First-principles data

DFT-r2SCAN run on GdCuO2 in R-3m, #166 finished: largest atom-resolved magnetic moment = 6.86 Bohr magnetons, Js = 0.00 T, lowest energy among non-FM spin configurations, referenced to FM = -4 meV per magnetic atom
DFT-r2SCAN run on ScCu14Al in P4/mmm finished: formation energy per atom = -0.06 eV atom⁻¹
DFT-HSE06 run on sodium arsenide in Fm-3m, #225 finished: calculated direct gap Eg^dir = 0.93 eV, calculated band gap with SOC = 0.84 eV
r²SCAN+rVV10 run on CsTaSb2 in I-42d, (301) surface finished: E_surf = 0.38 J/m^2
DFT-r2SCAN run on CALYO in I4mm, #107 finished: total magnetic moment per atom = 0.00 μB/atom
DFT-r2SCAN run on YSc3O6 in P21/m, #11 finished: mass density = 4.61 g cm⁻³, ΔE vs. competing phases = 42 meV/atom, cohesive energy Ec = 7.15 eV atom⁻¹
DFT-r2SCAN run on Ca8Cd7As6Se6 in Cm, #8 finished: calculated band gap Eg = 0.89 eV
RPBE run on InSnO2 in R-3m, (01-15) surface finished: adsorption energy of CO calculated with the RPBE functional = -0.02 eV